Calculated properties

* cubic VOs in Pm-3m, neutral missing vanadium atom, 32-atom cell, Os-rich: MACE-MPA-0 (machine-learned potential) formation energy 0.65 eV
* rhombohedral AgSn2TeSe3 in R-3m, neutral Sn-on-Se antisite, 28-atom cell, from the pure elements: PET-MAD-S 1.6 (machine-learned potential) formation energy 0.99 eV
* monoclinic HfGe3O8 in C2/m, neutral missing O atom (site 3 of 3), 36-atom cell, from the pure elements: DFT-PBEsol formation energy 4.59 eV
* Y8P3Se4S in R-3m, neutral Y vacancy (next to 2 P, 1 S and 3 Se), 32-atom cell, from the pure elements: DFT-PBEsol formation energy 2.77 eV